Task: estimate the PBEsol result for wurtzite Al$_{0.75}$Sc$_{0.25}$N containing 8.33 at.% indium relative to total cations (stress-free, one quasi-random Al32Sc12In4N48 cell) (remark: the same calculation in r2SCAN+rVV10 missed its lab check).
Answer: ion-clamped dielectric constant perpendicular to c 5.40 and out-of-plane optical dielectric constant (parallel to c) 5.68